An O atom (neighbours Ga at 1.85 Å (which has 4 O), Ga at 1.88 Å (4 O), Ga at 1.89 Å (4 O); 2.5 Å from the defect) at an O vacancy holding one H (charge +1; as H on metal; the missing O was bonded to 3 Ga; nearest metals Ga at 1.8 Å, Ga at 2.0 Å, Ga at 2.5 Å, Ga at 3.4 Å and In at 3.6 Å) in amorphous phase of In-Ga-Zn-O with 1:4:1 cation stoichiometry was studied in DFT (r2SCAN) (remark: not checked against measurements; a learned potential made the glass; without the cell's charged background, about 0.2 eV higher per unit of positive charge; with the core hole its sign may differ), where its initial-state O 1s binding-energy shift (relative to its element's mean in the defect-free film) equals 0.90 eV and its initial-state O 1s binding-energy shift (relative to the same atom without the defect) equals 0.52 eV.
A C atom (in C10H14IrO4; bonded to 3 H and C; C-C 1.50 Å; one of 2 alike) of the adsorbed product of the step O-H* + Ir(acac)3 → O-Ir(acac)2* + Hacac on hydroxylated α-Al₂O₃(0001) termination with 15.3 μ-OH/nm² (areal coverage of 0.73 per square nanometer) was studied in PBEsol ΔSCF on r2SCAN+rVV10 geometries (remark: its lab check passed, but had no case like this; the product may have lower forms), where its core-level C 1s binding energy (from the vacuum level of the adsorbate-free surface, calibrated to one measured line) equals 289.36 eV.
Within DFT-PBEsol, the band of the Hf-Cl stretch of Cl bonded to Hf (one mode per cell) at the reacting site after the step HfCl4 → HfCl3* + Cl* on clean GaN(101̄0) slab (simulation cell of 1.0 nm²) (remark: the product may have lower forms) is found to have a mean length of the stretching bonds of 2.300 Å.
Within r2SCAN + one-dimensional multiphonon theory with HSE06 coupling, Si-site Mg adjacent to Si-site Ti in 4H-SiC [P6₃mc, no. 186] (both defects at cubic (k) sites of the Si sublattice, net magnetic moment 2 μB when the charge is 0 and 1 μB when it is -1) (remark: the spin is unsure; from an extrapolated curve; near or past the s-wave limit, so it only shows fast capture; depends on where the coupling is taken; such values missed their lab check badly, and real capture can be far faster) is found to have a direct multiphonon capture cross-section at 300 K (hole capture at charge -1) of 7.7e-14 cm².
TS3 for Si–N cleavage in Si(NH₂)₂(OH)-NHSiH₃ (Si3N4 cluster model) by HF in water (6 further explicit waters, etchant at 1 mol/L, associative path; at this point: H transfer) was studied in ωB97M-V/SMD//B3LYP-D4, where its Si-N Wiberg bond order (bond to the leaving group) equals 0.78, its intrinsic atomic orbital charge on the central Si equals 1.77 e and its intrinsic atomic orbital charge on the leaving N equals -1.18 e.
Within r2SCAN-D4/SMD//B3LYP-D4, the aqueous-phase silicon–carbon bond oxidation of Si(OH)₂F-CH₃ (a model cluster for a low-dielectric-constant organosilicate) with H₂SO₅ as the oxidant (cluster + 3 explicit waters, 1 mol dm⁻³ etchant as a preassociated complex, competing non-lowest path, multistep oxidation) (remark: this method missed its lab check) is found to have a Gibbs energy barrier at 25 °C (largest rise from the reactants or any minimum reached first) of 85.8 kJ/mol.
Within LAK on r2SCAN geometries, tin-doped AlP (F-43m) with a dopant concentration of 7.6×10²⁰ atoms/cm³ (3.12% of the aluminum replaced) (neutral dopants in a periodic supercell, undoped r2SCAN lattice parameters, without SOC) (remark: the same calculation in HSE06 missed its lab check) is found to have a calculated change in the band gap (undoped host with as many electrons in jellium) of -0.004 eV, an optical effective mass (undoped host with as many electrons in jellium) of 0.450 m_e and a unscreened plasma energy (undoped host with as many electrons in jellium) of 1.53 eV.
Within hybrid DFT (HSE06), In-site Os in bixbyite In₂O₃ [Ia3̄, no. 206] (charge +1, spin 1, on the In site with 6 O at a mean 2.18 Å, about Ci symmetry, nucleus: O with 1 Os at 1.99 Å and 3 In at 2.22 to 2.29 Å, 1.99 Å from the atom with the most spin, mean of 2 alike) is found to have a principal ¹⁷O hyperfine value (smallest in size) of -5.12 MHz, a principal ¹⁷O hyperfine value (middle in size) of 6.41 MHz, a principal ¹⁷O hyperfine value (largest in size) of -7.43 MHz and a core-polarization part of the isotropic ¹⁷O hyperfine coupling of 4.71 MHz.
The band of the bend of OH bonded to Si (mixed with the Si-O stretch of OH bonded to Si; motion of the slab's own bonds; the lower in wavenumber of 2 such; 4 modes per cell) at the reacting site after the step O-H* + HfCp2Cl2 → O-Hf(C5H5)2Cl* + HCl on α-cristobalite SiO2(101) with 4.9 single silanols per nm² (1.6 nm² cell) was studied in r2SCAN+rVV10 (remark: such values missed their lab check in r2SCAN+rVV10; the product may have lower forms), where its harmonic wavenumber of the band's lowest mode equals 878 cm-1, its harmonic wavenumber of the band's highest mode equals 907 cm-1, its harmonic wavenumber (as seen by a field normal to the surface) equals 901 cm-1 and its harmonic wavenumber (as seen by a field parallel to the surface) equals 886 cm-1.
Ga-site Be adjacent to As-site Te in As1 Ga1 (net charge 0 e) was studied in DFT (r2SCAN), where its Bader charge of As (mean over 3 atoms 2.9 Å from the defect's centre) equals -0.94 e, its Bader charge of Ga (mean over 3 atoms 3.3 Å from the defect's centre) equals 0.65 e, its Bader charge of Ga (mean over 5 atoms 4.1 Å from the defect's centre) equals 0.67 e, its Bader charge of Ga (mean over 3 atoms 4.9 Å from the defect's centre) equals 0.66 e and its Bader charge of As (mean over 2 atoms 5.2 Å from the defect's centre) equals -0.66 e.
Within PBEsol on HSE06 geometries, Zr-site Ga in monoclinic ZrO₂ [P2₁/c, no. 14] (charge 0, spin 1/2, about C1 symmetry, nucleus: O with 1 Ga at 2.16 Å and 2 Zr at 2.28 to 2.29 Å, with the most spin) (remark: a lower, rearranged state exists) is found to have an isotropic ¹⁷O hyperfine coupling a of -23.6 MHz, an axial ¹⁷O hyperfine coupling b (A∥ = a + 2b) of -89.6 MHz, a quadrupole coupling eQVzz/h of ¹⁷O of -8.84 MHz and a net spin on the atom (in its Voronoi cell) of 0.624 electrons.
Within r2SCAN on HSE06 geometries, Al-site Mg adjacent to Al-site Zn in Al1 N1 (charge +1, spin 3/2, about C1 symmetry, nucleus: Mg with 4 N at 1.98 to 2.25 Å, part of the defect, 2.25 Å from the atom with the most spin) (remark: the ground state is unsure; the isotropic part lacks core polarization) is found to have an isotropic ²⁵Mg hyperfine coupling a of 3.67 MHz and an axial ²⁵Mg hyperfine coupling b (A∥ = a + 2b) of -0.55 MHz.
A Cl atom (in ClH2Si; bonded to Si, and to Cu of the surface) of reacted SiH2Cl2 (split into ClH2Si (on Cu and O) and Cl (on Cu)) on pristine Cu₂O(111) (areal coverage of 0.81 per square nanometer) was studied in r2SCAN on r2SCAN+rVV10 geometries (remark: another termination may be more stable; the surface is metastable, as it has a lower form; includes a rearrangement of the slab; other products may be lower), where its Bader charge of Cl (ground state) equals -0.69 e, its Bader charge of Cl (with the core hole, counting its charge) equals -0.04 e and its adsorbate's gain of Bader electrons with the core hole (which overstates the charge transfer) equals 0.28.
The 60 Ga atoms in a-Ga-Zn-O (cation ratio Ga:Zn = 5:1) (quenched structure 3, no defects) was studied in r2SCAN with semicore states (remark: such values missed their lab check; a learned potential made the glass), where its mean size of the quadrupole coupling C_Q of ⁷¹Ga (over all) equals 19.3 MHz, its mean size of the quadrupole coupling C_Q of ⁷¹Ga (over the 38 bonded to 4 O) equals 20.1 MHz and its mean size of the quadrupole coupling C_Q of ⁷¹Ga (over the 20 bonded to 5 O) equals 18.4 MHz.
Within optB88-vdW//rev-vdW-DF2, Al(C₂H₅)Cl* → AlCl* + C₂H₅* on D0₂₃ ZrAl₃(110) (Al-terminated) (remark: the same calculation in rev-vdW-DF2 missed its lab check) is found to have an activation barrier from the adsorbed reactant of 0.41 eV.
the gas-phase protolysis Ir(MeCp)(cod) + N2H4 → Ir(NH2NH)(cod) + MeCpH (MeCpH: 1-methylcyclopentadiene, cod: 1,5-cyclooctadiene) was studied in ωB97M-V//ωB97X-D3(BJ), where its Eckart tunneling factor at the highest transition state (100 °C) equals 1, its Eckart tunneling factor at the highest transition state (200 °C) equals 1, its Eckart tunneling factor at the highest transition state (300 °C) equals 1 and its Eckart tunneling factor at the highest transition state (400 °C) equals 1.